Simulation summary

interstitial O2 in a-InGaZnO4, at a site beside a void where it rests at charge 0 as a triplet O2 molecule, with O bonded to no metal, and O bonded to no metal | DD-PBE0 (remark: a learned potential made the glass; not checked against measurements, and a related check on crystals missed; one site in one model) | effective correlation energy U 0.95 eV
a-InGaZnO (In:Ga:Zn = 1:1:4), O atom (bonded to 1 In and 3 Zn at 1.92 to 2.19 Å) (the lower in coupling of 2 such), defect-free, quenched sample 3 | HSE06 on r2SCAN geometries (remark: such values missed their lab check; a learned potential made the glass) | quadrupole coupling C_Q of ¹⁷O 3.24 MHz